Simulation summary

formula; symmetry; theory; result
TaZrLaN3; P2_1/m, No. 11; DFT-r2SCAN; bulk modulus 224 GPa
AlMo4W; C2/m, No. 12; DFT-r2SCAN; "elastic constant (C44) 117 GPa; elastic constant (C55) 111 GPa; elastic constant (C66) 113 GPa; elastic constant (C15) 1.7 GPa; elastic constant (C25) 8.2 GPa; elastic constant (C35) -1.4 GPa"
Al3Au5Sr; Cmcm, No. 63; DFT-r2SCAN; "electrons per atom (filled shells, Au 5d) 9.6; band centre from the Fermi level (filled shells, Au 5d) -5.25 eV; electrons per atom (filled shells, Al 3p) 2.5; band centre from the Fermi level (filled shells, Al 3p) -3.64 eV"
InTlLi2Cl6; R-3, No. 148; r2SCAN+rVV10; mean electron effective mass 0.75 electron masses